{"compound": "YSc2Pt3", "space_group": "P4/mmm, tetragonal", "method": "r²SCAN", "field gradient Vzz (Y) [×10²¹ V/m²]": -4.61, "field gradient's asymmetry (Y)": 0.00, "field gradient Vzz (Sc) [×10²¹ V/m²]": 0.75, "field gradient's asymmetry (Sc)": 0.00, "quadrupole coupling size (Sc) [MHz]": 3.98, "highest NQR line (Sc) [MHz]": 0.853}
{"compound": "YCoRhGe2", "space_group": "I-4m2", "method": "r²SCAN", "field gradient Vzz (Rh) [×10²¹ V/m²]": -1.07, "field gradient's asymmetry (Rh)": 0.30, "field gradient Vzz (Ge) [×10²¹ V/m²]": 6.28, "field gradient's asymmetry (Ge)": 0.52, "quadrupole coupling size (Ge) [MHz]": 29.8, "highest NQR line (Ge) [MHz]": 4.85}